First-principles data

## PbO(100) [Pbcm] grown on NdBO3(011) [Pnma]
r2SCAN+rVV10 results
ideal work of separation: 0.408 J m-2
minimum interfacial distance: 2.76 Å
interface dipole potential step ΔV: 0.414 eV

## MgSb2O6(001) [P42/mnm] grown on ZnP2(001) [P43212]
r2SCAN+rVV10 results
ideal work of separation: 1.65 J m-2
minimum interfacial distance: 1.55 Å
interface dipole potential step ΔV: 1.12 eV

## LaRh(010) [Cmcm] grown on LiF(100) [Fm-3m]
r2SCAN+rVV10 results
remark: this method failed a lab check: work of separation
ideal work of separation: 0.390 J m-2

## Zn0.4375Cd0.5625Se/ZnTe on InP(001)
HSE06+SOC results
CBM of the second layer relative to the first layer: 1.32 eV
VBM of the first layer relative to the second layer: -0.982 eV
calculated Eg(first layer): 1.68 eV
calculated Eg(second layer): 2.02 eV

## Cu3Au(111) on top of TeO2(101)
r2SCAN+rVV10 with HSE06 band edges results
Schottky barrier height for electrons: 1.52 eV

## bilayer with BiTeCl on top of CdPSe3
HSE06 with r2SCAN's spin-orbit shift results
calculated Eg(bottom layer): 2.37 eV
calculated Eg(top layer): 1.54 eV

## CdTe/Zn0.3125Cd0.1875Mg0.5Te grown on CdTe(001)
HSE06+SOC results
CBM of the second layer relative to the first layer: 0.591 eV
VBM of the first layer relative to the second layer: 0.231 eV
calculated Eg(first layer): 1.27 eV
calculated Eg(second layer): 2.09 eV

## F-43m GaP(110) on Pmc21 AlGaN2(100) [wurtzite (11-20)]
r2SCAN+rVV10 results
ideal work of separation: 1.40 J m-2
minimum interfacial distance: 1.79 Å
interface dipole potential step ΔV: 0.327 eV

## BeSe(110) [F-43m]/AlInP2(100) [P-4m2] [zincblende (110)] interface
r2SCAN+rVV10 with HSE06 band edges results
VBM of the film relative to the substrate: -0.574 eV
CBM of the film relative to the substrate: 0.575 eV

## Fd-3m Si(110) on Fd-3m La2Zr2O7(110)
r2SCAN+rVV10 with HSE06 band edges results
VBM of the film relative to the substrate: 3.33 eV
CBM of the film relative to the substrate: -1.10 eV

## R-3m Sb2Te3(0001) on R-3 ZnPtF6(01-12)
r2SCAN+rVV10 with HSE06 band edges results
VBM of the film relative to the substrate: 3.61 eV
CBM of the film relative to the substrate: -0.443 eV

## ErAs/Si(111) interface
r2SCAN with HSE06 band edges results
remark: this method failed a lab check: a barrier's change between two nitrides or other such compounds on Si or Ge; 4f levels left out
Schottky barrier height for electrons: 0.0471 eV
Schottky barrier height for holes: 1.07 eV